With r²SCAN, we obtain for Li2CuVSe2S2 (Pmm2, orthorhombic) a ΔE_f of -1.00 eV per atom. Calculations on L12 PdCu3(1 0 0) surface with r²SCAN yield a surface energy per unit area of 1.75 J/m2. With r²SCAN, we obtain for Rh2B(1 0 1) surface (P42/mnm, tetragonal) (remark: perhaps lowered by a distortion) a surface energy per unit area of 1.86 J/m2. With r2SCAN+rVV10, we obtain for Pr2IBrCl4 (Pm, monoclinic) a maximum directional lattice thermal conductivity at 300 K from the Boltzmann transport equation with r2SCAN of 2.05 W/m-K. Calculations on 3R-tungsten diselenide with an optimally tuned hybrid with spin-orbit coupling yield a calculated band gap of 1.23 eV. Experiment gives WSe2 (P63/mmc) a band gap of 1.2 eV (indirect). With r2SCAN+rVV10, we obtain for K8Pr6Se3S12 (P2, monoclinic) a mass per unit volume of 3.60 g/cm3 and an energy relative to competing phases of 10 meV per atom. Calculations on marcasite ruthenium diphosphide with perturbation theory (r2SCAN) yield a high-frequency dielectric constant ε_∞ used in the AMSET calculation of 17.4. Calculations on CdGaAlSiAs4 (I-4, tetragonal) with r2SCANh yield a ΔE_f of -0.39 eV per atom. Calculations on TlCuSe4 (P212121, orthorhombic) with r2SCAN+rVV10 yield a mass per unit volume of 6.25 g/cm3 and a cohesive energy of the solid of 3.04 eV per atom. With r2SCAN+rVV10, we obtain for K2CaHgSbAs (Pmc21, orthorhombic) a net magnetization of 0.00 μB per atom. Calculations on Ni2(PO4)F (Cc, monoclinic) with r²SCAN yield a calculated E_g^dir of 2.31 eV. Calculations on Li2Pt3P (P4132) with r²SCAN yield a modulus of elasticity in shear of 54 GPa and an elastic modulus of 144 GPa.